Computed values

| compound | symmetry | system | functional | remark | result |
|---|---|---|---|---|---|
| a-InGaZnO4 functionalized with OH at 6.9 groups/nm² | - | surface Ga atom (bonded to 4 O, and to Cl of the adsorbate; 2.0 Å below the adsorbate-free surface's top heavy atom) beside reacted TaCl5 (split into Cl4Ta (on In and O) and Cl (on Ga)), adsorbed at a surface density of 0.86 × 10¹⁴ per cm² | PBEsol ΔSCF on r²SCAN+rVV10 geometries | its lab check passed, but had no case like this; one small patch, and a learned potential made the glass; the surface is metastable, as it has a lower form; other products may be lower | gallium 2p3/2 core-electron binding energy shift (ΔCEBE) from the same level in the substrate 0.25 eV |
| isolated Zr atom on defective free-standing ML 1H-NbS2 (one V_S, upper S sublayer) | - | - | r²SCAN+rVV10 on rev-vdW-DF2 geometries | not checked against measurements; noisy, as this method makes the sheet falsely magnetic | Ea for penetration of the sheet from above, from the landing site 1.83 eV; Ea for penetration of the sheet from below, from the landing site 2.24 eV |
| clean monoclinic ZrO2(-111) slab | - | surface Zr atom (bonded to 6 O, and to O of the adsorbate; 1.3 Å below the adsorbate-free surface's top heavy atom) beside intact adsorbed MeOH, adsorbed at a surface density of 0.75 × 10¹⁴ per cm² | r²SCAN ΔSCF on r²SCAN+rVV10 geometries | its lab check passed, but had no case like this; its calibration, in a metal, may not carry over; less sure for a transition metal in a compound | Zr 3d5/2 binding energy (referenced to the vacuum level of the adsorbate-free surface, calibrated to one measured line) 186.79 eV |
| HF on N-precovered Rh(111) (6.0 N/nm²) | - | surface cell area 1.01 nm² | rev-vdW-DF2 | the layer rearranges into a lower form than its reference | fluorine–hydrogen bond length in the adsorbate 0.94 Å |
| Ru | P6_3/mmc, hexagonal | free-standing 1.22 nm thick (11-20) film, 9 monolayers, 300 K, transport along [0001] | PBEsol + non-self-consistent spin-orbit coupling on rescaled r²SCAN geometries | not checked against measurements; functionals differ widely on its moments | ballistic-limit G/W (chemical potential shift Δμ = -0.2 eV) 17.2 G₀/nm; ballistic-limit G/W (chemical potential shift Δμ = -0.1 eV) 15.8 G₀/nm; ballistic-limit G/W (chemical potential shift Δμ = +0.1 eV) 17.2 G₀/nm; ballistic-limit G/W (chemical potential shift Δμ = +0.2 eV) 17.6 G₀/nm |
| Br⁻ + CFBrI⁺ ion-pair channel of gas-phase CFBr2I under electron impact | - | - | PBE0-D3(BJ)//ωB97X-D3(BJ) | not checked against measurements | thermochemical threshold at 0 K 6.99 eV |
| Si(100)-(2×1) fully terminated by H–Si–Si–OH dimers, all oriented the same way along the row | - | reaction O-H* + SiH3(NiPr2) → O-SiH3* + HNiPr2 (first ligand exchange), 1.18 nm² supercell | r²SCAN+rVV10 | its k-points omit Γ, so the gap may be too wide | vacuum-aligned lowest empty level of the slab after reaction and purge of any gaseous product -3.43 eV |
| non-crystalline Ga-Zn oxide of metal composition Ga:Zn = 1:1 | - | Ga atom (bonded to 5 O; 2.35 Å from the defect) at interstitial H (charge +1; as a hydroxyl; nearest metals Ga at 2.3 Å, Zn at 2.3 Å, Ga at 2.4 Å, Ga at 2.6 Å and Zn at 2.8 Å) | r2SCAN | not checked against measurements; a learned potential made the glass; without the cell's charged background, about 0.2 eV higher per unit of positive charge; with the core hole its sign may differ | initial-state chemical shift of the Ga 1s binding energy from its mean in the defect-free film 0.11 eV; Ga 1s binding energy shift without final-state effects, relative to the same atom in the absence of the defect 0.23 eV |